Compound  Case  Method  Remark  In 3d ΔBE spread (1σ over the 5 selected sites that are In) [eV]
a-InGaZnO (In:Ga:Zn = 2:3:1)  nearest metal to an H on metal at an O vacancy holding one H (charge -1; with two electrons trapped on metals)  HSE06 ΔSCF on r²SCAN geometries  not checked against measurements; a learned potential made the glass; most sites are probably less stable than at charge +1  0.31